First-principles data

Calculations on YIn$_3$N$_4$ (space group Cmmm, No. 65) with DFT (PBE) yield a lowest zone-centre optic mode frequency (negative when imaginary) of 103.3 1/cm.